crystal	space group	system	theory	remark	mh* (harmonic average over directions) [m0]
C7H11NO5	P-1, #2	uniaxial [010] strain of -2%	r2SCAN+D3(BJ)	doubtful	5.800